Within r2SCAN, the vacancy–hafnium complex (VO–HfGa) in monoclinic Ga2O3 (occupying the Ga(6 O, mean 2.00 Å) and O(4 Ga, mean 2.01 Å) sites, net magnetization 1 μB in charge state +2 and 0 μB in charge state +1, metastable configuration in charge states +2 and +1) (remark: one charge is never the lowest (negative U); the pair isn't bound at some charges; such barriers missed their lab check, and real ones can be far lower) is found to have a classical activation energy for electron capture at charge +2, from the CC diagram of 0.07 eV and an Eb (Marcus), electron capture, q = +2 of 0.05 eV.

Tin at the titanium position (SnTi) in anatase TiO2 (total spin moment of 1 μB in the +1 charge state and 0 μB in the 0 charge state) was studied in HSE06 (remark: the host also self-traps holes; from an extrapolated curve; such barriers missed their lab check, and real ones can be far lower), where its hole capture barrier Eb (classical, CCD, initial charge state q = 0) equals 0.06 eV and its activation barrier for capture of a hole at charge 0, Marcus model equals 0.07 eV.

Pt on Zr's site in monoclinic ZrO2 in P21/c (net spin 1 μB at charge -1 and 0 μB at charge -2, in a metastable form at charge -1) was studied in DD-r2SCAN (remark: one charge is never the lowest (negative U); such barriers missed their lab check, and real ones can be far lower), where its classical activation energy for electron capture at charge -1, from the CC diagram equals 1.20 eV and its Eb (Marcus), electron capture, q = -1 equals 1.21 eV.

Within DD-r2SCAN, silicon at the hafnium position (SiHf) in HfZrO4 (hafnium zirconium oxide) in Pc (net spin moment: 0 μB for charge 0, 1 μB for charge -1, metastable defect configuration for charge -1) (remark: it has rearranged away from the named sites; from an extrapolated curve; such barriers missed their lab check, and real ones can be far lower) is found to have a classical activation energy for electron capture at charge 0, from the CC diagram of 0.02 eV and an Eb (Marcus), electron capture, q = 0 of 0.03 eV.

Within HSE06, the hydrogen–barium complex (H_i–Ba_Hf) in monoclinic HfO2 (total spin moment of 1 μB in the -2 charge state and 0 μB in the -3 charge state) (remark: one charge is never the lowest (negative U); such barriers missed their lab check, and real ones can be far lower) is found to have a classical activation energy for electron capture at charge -2, from the CC diagram of 0.16 eV and an Eb (Marcus), electron capture, q = -2 of 0.34 eV.

Tellurium at the oxygen position (TeO) in bixbyite In2O3 in Ia-3 (total spin moment of 1 μB in the +1 charge state and 0 μB in the 0 charge state) was studied in HSE06 (remark: one charge is never the lowest (negative U); the host also self-traps holes; from an extrapolated curve; such barriers missed their lab check, and real ones can be far lower), where its hole capture barrier Eb (classical, CCD, initial charge state q = 0) equals 0.49 eV.

The vacancy–magnesium complex (VO–MgSi) in quartz (SiO2) in P3221 (total spin moment of 1 μB in the +1 charge state and 0 μB in the 0 charge state) was studied in HISS (remark: the carrier changes its orbital on the way; from an extrapolated curve; such barriers missed their lab check, and real ones can be far lower), where its hole capture barrier Eb (classical, CCD, initial charge state q = 0) equals 0.06 eV.

Scandium at the zinc position (ScZn) in cubic ZnTe (total spin moment of 0 μB in the +1 charge state and 1 μB in the 0 charge state) was studied in HISS (remark: such barriers missed their lab check, and real ones can be far lower), where its classical activation energy for electron capture at charge +1, from the CC diagram equals 0.71 eV, its Eb (Marcus), electron capture, q = +1 equals 0.64 eV and its activation barrier for capture of a hole at charge 0, Marcus model equals 2.46 eV.